Zn3Be2S5 (space group No. 119), bands: hse06, direction: fastest, kelvin: 300, field: 100, length: 50
functional: ensemble Monte Carlo (on r²SCAN's valleys corrected by HSE06)
maximum of the electron velocity–field curve: 1.54 10⁷ cm/s
applied field needed to bring electrons to 90% of their highest drift velocity: 150 kV/cm
electron velocity roll-off from the peak field Ep to 2E_p: 16 %
electron vd (100 kV/cm): 1.15 10⁷ cm/s
electron ⟨E⟩ at 100 kV/cm: 0.076 eV
average electron velocity over the first 50 nm at 100 kV/cm: 1.07 10⁷ cm/s

Ba4Ca2Sn9O24 (space group No. 12), temperature: 300
functional: r2SCAN
κL (avg., isotopically pure, 300 K, r2SCAN-BTE): 5.20 W m⁻¹ K⁻¹
fractional four-phonon contribution to the inverse lifetime of heat-carrying phonons at 300 K from Boltzmann transport theory at the r2SCAN level: 3.2 %
phonon MFP at 50% of cumulative κL at 300 K from the Boltzmann transport equation with r2SCAN: 50.6 nm

Ga2O2NCl5 (space group No. 2)
functional: r²SCAN+rVV10
bulk modulus B0: 10 GPa

AcSbO3 (space group R3c)
functional: r2SCAN
shear modulus G: 15 GPa
E: 37 GPa